[AM05] MnRb2CsO4 (I-42m, no. 121), P = 0.5 GPa: largest local magnetic moment (spin contribution) = 1.537 μB
[B3LYP] InMnGaF6 (P312): largest local magnetic moment (spin contribution) = 4.617 μB
[DFT-HSE06] Cu3CaO4 (Cmmm, no. 65) (remark: doubtful): largest local magnetic moment (spin contribution) = 0.651 μB
[rVV10] C14H8Fe2N6O4S4 (P-1, no. 2), P = 4 GPa: largest local magnetic moment (spin contribution) = 0.991 μB
[WC] Al3MnNi2Y3 (P-62m, no. 189), parallel magnetic moments: largest local magnetic moment (spin contribution) = 2.632 μB
[HSE12s] VTaMo2Se8 (Pmm2, no. 25): largest local magnetic moment (spin contribution) = 1.649 μB
[HSEsol] C10H14N4NiO10 (P-1, no. 2), P = 6 GPa: largest local magnetic moment (spin contribution) = 1.732 μB
[rMS-RPBEl] LiVC2O6 (R-3): largest local magnetic moment (spin contribution) = 1.897 μB
[vdW-DF-cx] manganese tribromide (R-3, no. 148), collinear AFM, moments changing sign from one (10-10) plane to the next: largest local magnetic moment (spin contribution) = 3.760 μB
[DFT-r2SCAN] Mn7MgS4Se4 (P3m1, no. 156) (remark: not the ground state): largest local magnetic moment (spin contribution) = 4.497 μB
[DFT-r2SCAN] UGeO4 (I4_1/amd, no. 141): largest local magnetic moment (spin contribution) = 1.694 μB
[DFT-r2SCAN] AlRuCrHf (F-43m, no. 216), parallel magnetic moments: largest local magnetic moment (spin contribution) = 3.049 μB
[TASK] Ru2LaKO6 (C2/m, no. 12): largest local magnetic moment (spin contribution) = 1.364 μB
[DFT-HSE06] VTi2ScO6 (R3, no. 146), R3 ordering, 88% unlike pairs (remark: doubtful: the run may have ended in a false, metastable or unconverged electronic or spin state): largest local magnetic moment (spin contribution) = 2.493 μB
[DFT (LDA)] CrCdKBr6 (P312, no. 149), -0.5% (0001) biaxial strain: largest local magnetic moment (spin contribution) = 2.740 μB
[DFT-HSE06] Pd2PtCo (I-4m2, no. 119): largest local magnetic moment (spin contribution) = 2.570 μB
[r²SCAN+SOC] NpI3 (P63/m) (remark: not the ground state): largest local magnetic moment (spin contribution) = 3.867 μB, largest magnitude of the atomic orbital moment μL = 1.063 μB
[DFT-HSE06] FePdCl4 (I-4, no. 82), up-down-up-down spin configuration: largest local magnetic moment (spin contribution) = 3.557 μB
[DFT (LDA)] TlFeO3 (R-3, no. 148): largest local magnetic moment (spin contribution) = 1.946 μB
[DFT-r2SCAN] NdKO2 (R-3m, no. 166), +1% (10-10) biaxial strain: largest local magnetic moment (spin contribution) = 2.677 μB, strain energy per atom = 0.956 meV atom⁻¹, average in-plane stress (tensile positive) = 1.491 GPa
[DFT-HSE06] NiNa2CuO4 (P2/m): largest local magnetic moment (spin contribution) = 0.975 μB
[DFT-HSE06] Bi2RuKO6 (R3, no. 146), -2.4% (0001) biaxial strain: largest local magnetic moment (spin contribution) = 2.006 μB
[PBE+U] Mn3Rb2O4 (C2/c, no. 15): largest local magnetic moment (spin contribution) = 4.510 μB
[DFT (LDA)] SnNiCr (F-43m, no. 216) (remark: not the ground state): largest local magnetic moment (spin contribution) = 1.983 μB
[TASK] NiMg2O3 (P-3m1, no. 164): largest local magnetic moment (spin contribution) = 1.696 μB
[PBEsol+SOC] potassium hypomanganate (I-42m, no. 121): largest local magnetic moment (spin contribution) = 1.581 μB, largest magnitude of the atomic orbital moment μL = 0.033 μB
[DFT-PBEsol] CrPt2In (P4/mmm), +2.4% biaxial strain in the (001) plane, other dimensions held: largest local magnetic moment (spin contribution) = 3.577 μB, strain energy per atom = 20.41 meV atom⁻¹, average in-plane stress (tensile positive) = 8.058 GPa
[vdW-DF2] Cu3SrSi4O12 (Im-3, no. 204): largest local magnetic moment (spin contribution) = 0.601 μB
[DFT-HSE06] CrMgRbCl6 (P312, no. 149), collinear AFM, moments changing sign from one (10-10) plane to the next: largest local magnetic moment (spin contribution) = 2.959 μB
[SCAN+rVV10] Fe2SrBaO6 (P4/mmm, no. 123), ↑↑↓: largest local magnetic moment (spin contribution) = 3.379 μB
[BEEF-vdW] MnScCl5 (C2/c, no. 15), parallel magnetic moments: largest local magnetic moment (spin contribution) = 4.416 μB
[DFT-HSE06] MgCd2Cu2O5 (Cm) (remark: not the ground state): largest local magnetic moment (spin contribution) = 0.748 μB